Computed values

formula & symmetry & system & functional & remark & result \\
\hline
lone Mg adatom at a square-microfaceted A step on Hf(0001) & - & - & transition-state theory on r2SCAN+rVV10 with PBEsol's prefactor & this method missed its lab check on barriers; the program warned about an electronic state; the slab's magnetism may be an artefact; only a scale, as the barrier is under 3 kT & terrace diffusion hop rate per path at 400 °C 1.7e+11 s⁻¹ \\
β-Ga2O3 & C2/m & Be on Ga's site next to Mg on Ga's site, charge -1, spin 1/2, on the Ga site with 4 O at a mean 1.84 Å and the Ga site with 6 O at a mean 2.00 Å, about C1 symmetry, nucleus: Mg with 6 O at 2.00 to 2.17 Å, part of the defect, 2.17 Å from the atom with the most spin & PBEsol on HSE06 geometries & - & magnesium-25 quadrupole coupling constant eQV_zz/h -4.54 MHz; Voronoi spin population of the atom -0.004 electrons \\
free-standing (010) slab of antipolar orthorhombic (Pbca) ZrO$_{2}$ with 6 cation layers & - & indexed on a 10.1 × 5.3 × 5.1 Å cell, with 2 HF taken up on each face per 51 Å² cell & one-shot HSE06 on r2SCAN+rVV10 orbitals and geometries & not checked against measurements & surface energy γ (mean of both faces, relative to the crystal and free HF at 0 K) 0.08 J/m²; formation energy relative to monoclinic P21/c bulk and gas-phase HF at 0 K 74.7 meV per cation; parent-crystal ΔE vs. bulk monoclinic (P21/c) 54.5 meV per cation \\
rearranged surface-fluorinated wz-ZnO(10$\bar{1}$0) slab bearing F, with HF adsorbed at an areal density of 6.0 nm⁻² & - & 1.34 nm² cell & r2SCAN+rVV10 & a rebuilt layer, which a real surface needn't reach & ⟨q$_{Bader}$⟩ before modification, lifted surface Zn bonded to 2 added F 1.34 e; ⟨q$_{Bader}$⟩ after modification, lifted surface Zn bonded to 2 added F 1.46 e; Zn–O bond length before modification, averaged over the intact back bonds of raised surface Zn bonded to 2 added F 1.935 Å; mean bond length after surface treatment for the retained back bonds to oxygen of a lifted surface zinc atom binding 2 added F 1.937 Å \\
near-interface interstitial H atom in the HfO$_{2}$-on-GaN(0001) stack & - & 1.2 Å into the GaN from interface 1, the Ga face, (0001), of GaN against HfO2, bonded to 1 N at charge +1, bonded to 1 Ga + 1 Hf at charge -1, Fermi level at the VBM of GaN, against H2 molecules & DFT-HSE06 & one site in one model; includes a wider rearrangement of the stack; the H stays a proton, with its electrons on the stack's own atoms; not checked against measurements & formation energy, charge state 0 1.74 eV \\
the aqueous cleavage of the Si-Si bond of SiH-Si at a corner of a ten-atom cage cut from silicon and capped with H, as on a (111) face (a cluster model of silicon) by water (helped by NH3) & - & 3 further explicit waters, etchant at 1 mol/L, direct path with no adduct & LC-ωPBE-D3(BJ)/SMD//B3LYP-D4 & this method missed its lab check & Gibbs free energy barrier at 25 °C (largest rise from the reactants or any preceding minimum) 101.8 kJ mol⁻¹; log10 of the Eyring rate constant per bond (s⁻¹) at 25 °C and 1 M etchant -5.0 \\
Al(CH3)2Cl adsorbed on Al-terminated RuAl(100) precovered with 1.9 dmbd per nm² & - & 1.61 nm² cell, dmbd: 2,3-dimethylbutadiene & RPBE//rev-vdW-DF2 & the same calculation in rev-vdW-DF2 missed its lab check on clean surfaces & adsorbate binding energy (negative = attractive) -0.04 eV \\
alpha-Al2O3 & R-3c & interstitial Mo, charge +1, spin 1/2, about Ci symmetry, nucleus: Al with 6 O at 1.84 to 1.98 Å, 3.69 Å from the atom with the most spin, mean of 2 alike & DFT-HSE06 & the sign means little, as η is near 1 & ²⁷Al C$_{Q}$ 2.87 MHz; η$_{EFG}$ 0.98 \\
O-covered Ir(111) (0.25 ML, fcc sites, 2×2) & - & C atom (bonded to 3 H and C; one of 2 alike) of intact adsorbed SiH3(NEt2), coverage 0.98 per nm² & r2SCAN ΔSCF on r2SCAN+rVV10 geometries & not checked against measurements; at best metastable, as a reacted form is lower & core-level C 1s binding-energy shift (relative to C bonded to 3 H and C in gaseous SiH3(NEt2), after adding the adsorbate-free surface's work function) -0.65 eV; initial-state part of the C 1s shift (relative to C bonded to 3 H and C in gaseous SiH3(NEt2), after adding the adsorbate-free surface's work function) 1.18 eV; final-state (screening) part of the C 1s shift (relative to C bonded to 3 H and C in gaseous SiH3(NEt2), after adding the adsorbate-free surface's work function) -1.83 eV \\
amorphous InGaZnO$_{4}$ surface with 6.9 OH groups per nm² & - & band of the bend of OH bonded to Ga (the lower in wavenumber of 2 such; one mode per cell) at the reacting site before the step O-ZrCl3* + H2O → O-ZrCl2(OH)* + HCl (earlier: ZrCl4 binds at O-H and loses Cl as HCl), 1.2 nm² cell & DFT-PBEsol & such values missed their lab check in r2SCAN+rVV10; one small patch, and a learned potential made the glass; other bonds also changed, which the equation doesn't show & harmonic normal-mode frequency 836 cm-1 \\
bare 4H-SiC(11-20) & - & C atom (bonded to 3 H and C) of intact adsorbed acetic acid, coverage 0.93 per nm² & r2SCAN ΔSCF on r2SCAN+rVV10 geometries & at best metastable, as a reacted form is lower & binding energy E$_{b}$ of the carbon 1s level with respect to the vacuum level of the surface without adsorbates (calibrated to one measured line) 290.04 eV; XPS chemical shift of C 1s from the substrate component 2.23 eV; initial-state contribution to the C 1s core-level shift relative to the substrate peak 0.78 eV; screening component of the substrate-referenced carbon 1s binding-energy shift 1.45 eV \\
β-Si$_{3}$N$_{4}$(10$\bar{1}$0) with surface densities of 4.5 nm⁻² for NH$_{2}$ and 4.5 nm⁻² for NH & - & band of the rock of CH3 bonded to Si (mixed with the antisymmetric Si-C stretch of CH3 bonded to Si; the 2nd highest in wavenumber of 3 such; 2 modes per cell) at the reacting site after the step N-H* + SiMe3(NMe2) → N-SiMe3* + HNMe2, 1.3 nm² cell & DFT-PBEsol & not checked against measurements; the product may have lower forms & IR intensity per cell from the dynamic dipole normal to the surface 4.3 km/mol \\
subsurface interstitial B under the Ni-terminated δ-Ni2Si(100) surface & - & axes b < a < c, 1.9 B atoms/nm², most stable site up to 2.15 Å deep & rev-vdW-DF2 & this method missed its lab check on pure metals & energy difference ΔE with respect to B at the surface adsorption site -0.55 eV \\
Ti-N scission by HCl at an oxidized Ti nitride surface (aqueous, cluster model Ti(OH)$_{3}$-NH$_{2}$) & - & 3 further explicit waters, etchant at 1 mol/L, its parts already together, a path on which the metal first binds the new group & B3LYP-D4/C-PCM & this method missed its lab check; the metal has fewer neighbors than in many solids, so may react far more easily than its film; the metal may hold too few waters; ωB97M-V's barriers on metals are below measured ones & Gibbs free energy increase at 25 °C between the two points that define the ωB97M-V barrier 41.8 kJ mol⁻¹ \\
gaseous W(CO)5(CNMe) & - & name: pentacarbonyl(methyl isocyanide)tungsten & binary-encounter-Bethe (BEB) theory on G0W0 levels//ωB97X-D3(BJ) & not checked against measurements & maximum total EI cross section 28.7 Å²; electron energy E$_{max}$ at peak ionization cross section 82 eV \\
GaN/SiO$_{2}$ heterostructure formed on the polar surfaces of GaN & - & Si atom (bonded to 4 O at 1.58 to 1.69 Å; 2.3 Å from the defect's centre; 2.4 Å into the amorphous SiO2 from the interface at the N face (000-1) of GaN) at interstitial H (charge +1; 3.4 Å into the amorphous SiO2 from the interface at the N face (000-1) of GaN) in a stack & PBEsol ΔSCF on HSE06 geometries & atoms' shifts narrowly missed their lab check; one small model of the interface; the frozen core made Si's shifts 12% too large in test molecules & Si 2p XPS peak shift toward higher binding energy from the average position inside the amorphous SiO$_{2}$ before the defect is introduced 0.68 eV; initial-state component of the Si 2p binding-energy shift, referenced to the average peak position inside the pristine a-SiO$_{2}$ 0.99 eV; total minus initial-state Si 2p BE shift, both measured from the mean line inside the amorphous SiO$_{2}$ with the defect absent -0.31 eV \\